## zinc-blende gallium monophosphide, Ir_Ga, charge +2, atom: P with 1 Ir at 2.27 Å and 3 Ga at 2.43 Å, 2.3 Å from the defect
PBEsol ΔSCF on r2SCAN geometries results
remark: such values missed their lab check, which had only other elements; one k-point can split like atoms by about 0.3 eV; less sure, as charge may have moved towards the hole
core-level P 2p binding-energy shift (relative to the perfect crystal): 0.95 eV

## reaction Ir(C2H4)2(acac)* → Ir(CH3C(O)CC(CH3)O)(C2H4)2* + H* on Ir(211) precovered with 4.4 Al per nm², 1.82 nm² cell, acac: acetylacetonate
r2SCAN+rVV10//rev-vdW-DF2 results
remark: the same calculation in rev-vdW-DF2 missed its lab check on clean surfaces' barriers; the barrier may be far too high, as the path may not begin at the reactant's lowest pose; the clean surface's value is doubtful
energy of the transition state less that on the clean surface, both relative to the gas: -0.59 eV

## amorphous Ga-Zn oxide (Ga:Zn = 2:1), O atom (bonded to 2 Ga and 1 Zn; 2.77 Å from the defect) at an O vacancy (charge +2; the missing O was bonded to 2 Ga and 1 Zn; nearest metals Ga at 1.9 Å, Ga at 2.2 Å, Zn at 2.5 Å, Ga at 3.4 Å and Ga at 3.5 Å)
r2SCAN meta-GGA results
remark: such values missed their lab check; a learned potential made the glass
quadrupole coupling C_Q of ¹⁷O: 4.73 MHz
field-gradient asymmetry η: 0.79

## Ce-substituted beta-Ga2O3 (C2/m, Ga-site fraction 1.67%, dopant concentration 6.3×10²⁰ cm⁻³), periodically repeated neutral dopants, site with 6 O neighbors, r2SCAN lattice constants of the pristine host, no SOC
LAK on r2SCAN geometries results
remark: not checked against measurements; dopant states pin the Fermi level, so the carrier count is an estimate
mean energy of the minority-spin Ce f level in the conduction band (above the valence band edge): 5.97 eV
bottom of the minority-spin Ce f level in the conduction band (above the valence band edge): 5.71 eV
top of the minority-spin Ce f level in the conduction band (above the valence band edge): 6.44 eV
filling of the minority-spin Ce f level in the conduction band: 0.0 %
share on Ce of the minority-spin Ce f level in the conduction band: 78 %

## a-InGaZnO4 cooled at a rate of 3 × 10¹² K/s, O atom (bonded to 1 In and 3 Zn; 2.48 Å from the defect) at an O vacancy holding one H (charge -1; as H on metal; the missing O was bonded to 2 In and 2 Zn; nearest metals In at 1.7 Å, Zn at 1.9 Å, In at 2.1 Å, Zn at 2.4 Å and Ga at 3.4 Å)
r2SCAN meta-GGA results
remark: such values missed their lab check; a learned potential made the glass; it may ionize in a larger cell; metals trap two of the electrons, and in HSE06 such forms are almost never as stable as charge +1
quadrupole coupling C_Q of ¹⁷O: -3.46 MHz
field-gradient asymmetry η: 0.72

## InAlP2 (space group P-4m2), Br on P's site
r2SCAN with HSE06 band edges results
remark: a further charge may be stable
highest stable charge: 2 e
lowest stable charge: 0.00 e

## wurtzite ZnO (space group P63mc), Li on Zn's site next to Si on Zn's site, charge +1, Cs symmetry, local vibrational mode: the 2nd highest of 8 found about its light atoms, mainly a stretch of O-Si
HSE06 at r2SCAN's lattice results
remark: its lab check passed, but had no case like this; further local modes may be missing
harmonic wavenumber: 837 cm-1

## amorphous In-Ga oxide (In:Ga = 1:2), Ga atom (neighbours O at 1.89, 1.96, 2.00 and 2.01 Å; H at 1.63 Å; nearest metal Ga at 2.96 Å; 1.63 Å from the defect) at interstitial H (charge -1; as H on metal; nearest metals Ga at 1.6 Å, Ga at 1.8 Å, Ga at 2.9 Å, Ga at 3.1 Å and In at 3.2 Å)
HSE06 ΔSCF on r2SCAN geometries results
remark: not checked against measurements; a learned potential made the glass; usually not the lowest form at this charge; includes a lasting rearrangement of the glass; without the cell's charged background, about 0.2 eV higher per unit of positive charge
core-level Ga 2p binding-energy shift (relative to its element's mean in the defect-free film): -0.21 eV

## hydroxylated α-cristobalite SiO2(101) (single silanols, 4.9 OH/nm²), V atom (in Cl2HOV; bonded to O and 2 Cl, and to 2 O of the surface) of the adsorbed product of the step O-VCl3* + H2O + H2O → O-VCl2(OH)* + HCl + H2O (earlier: VCl4 binds at O-H and loses Cl as HCl), 0.61 nm⁻² coverage
r2SCAN ΔSCF on r2SCAN+rVV10 geometries results
remark: its lab check passed, but had no case like this; its calibration, in a metal, may not carry over; the product may have lower forms; less sure, as electrons probably drifted into a level that the hole pulls down; about the mean of a spin-split line; less sure for a transition metal in a compound
core-level V 2p3/2 binding energy (from the vacuum level of the adsorbate-free surface, calibrated to one measured line): 522.77 eV

## rhombohedral perovskite lanthanum aluminium oxide, N_O–N_O center, q = 0
r2SCAN meta-GGA results
remark: such values missed their lab check
initial-state O 1s binding-energy shift from the perfect crystal (one atom 2.6 Å from the defect's centre, the lower in value of 2 sorts there): -0.25 eV
initial-state O 1s binding-energy shift from the perfect crystal (one atom 2.6 Å from the defect's centre, the higher in value of 2 sorts there): -0.14 eV
initial-state O 1s binding-energy shift from the perfect crystal (one atom 2.8 Å from the defect's centre): -0.13 eV
initial-state O 1s binding-energy shift from the perfect crystal (one atom 3.2 Å from the defect's centre, the lower in value of 2 sorts there): -0.06 eV
initial-state O 1s binding-energy shift from the perfect crystal (one atom 3.2 Å from the defect's centre, the higher in value of 2 sorts there): 0.12 eV
initial-state O 1s binding-energy shift from the perfect crystal (mean over 2 atoms 3.4 Å from the defect's centre): 0.02 eV

## gas-phase ion-pair formation e⁻ + Se(OH)(OtBu) → Se(OH)⁻ + OtBu⁺ (rearranged) + e⁻
CCSD(T)//ωB97X-D3(BJ) results
remark: not checked against measurements
thermochemical threshold energy at 0 K: 6.76 eV

## pristine Mo(110), C atom (bonded to 3 H and C; one of 2 alike) of intact adsorbed iPrOH, 0.89 nm⁻² coverage
r2SCAN ΔSCF on r2SCAN+rVV10 geometries results
remark: not checked against measurements; the hole is probably overscreened in this small cell
core-level C 1s binding-energy shift (relative to C bonded to 3 H and C in gaseous iPrOH, a mean over 2 such atoms, after adding the adsorbate-free surface's work function): -0.45 eV
final-state (screening) part of the C 1s shift (relative to C bonded to 3 H and C in gaseous iPrOH, a mean over 2 such atoms, after adding the adsorbate-free surface's work function): -1.95 eV